Computed values

HfZrCN (No. 160), neutral N monovacancy (V_N), 28-atom host supercell, chemical potentials taken from the elemental phases; r²SCAN (remark: doubtful: it includes the strain energy of another functional's geometry); ΔEf: 3.57 eV
yttrium tantalate (No. 4); HSE; calculated largest gap near EF: 4.645 eV; calculated E_LUMO − E_HOMO: 4.645 eV [experimental value: YTaO4 (phase not stated): optical gap = 5.1 eV (undoped, absorption and luminescence spectra)]
ordered Rb0.5Na0.5Cl0.5I0.5 (No. 99); PET-OMat-S (machine-learned potential); V/N: 39.5 Å³ per atom
Mo2Co (No. 140), (101) surface, 7.4 Å slab; GGA-PBEsol; electronic DOS in a window of about ±0.2 eV centered on the Fermi energy: 1.244 states/eV per atom